DFT results

## β-OsP4 (space group P-1), at 600 K
r2SCAN results
3rd-order/2nd-order force ratio in percent for thermal displacements with classical statistics: 15
four-phonon scattering as a percentage of all scattering of heat-carrying phonons: 3
Wigner coherence term as a percentage of total κL: 1

## BaIn2(P2O7)2 (space group C2/c)
HSE06 results
electronic dielectric constant: 2.69
index of refraction: 1.64
birefringence Δn: 0.023
normal-incidence reflectivity from ε∞: 0.059
optical polarizability: 24.3 Å³ per formula unit

## Nb-W-Mo compound Nb2W3Mo2 (space group R-3m, rhombohedral)
PBEsol with spin–orbit coupling results
highest phonon energy ħω_max: 33 meV

## DyBi2O4Br (space group P4/mmm, tetragonal)
r2SCAN results
square root of the per-axis mean-square displacement (MSD) of Dy at 0 K: 0.032 angstrom
square root of the per-axis mean-square displacement (MSD) of Bi at 0 K: 0.030 angstrom
square root of the per-axis mean-square displacement (MSD) of O at 0 K: 0.056 angstrom
square root of the per-axis mean-square displacement (MSD) of Br at 0 K: 0.051 angstrom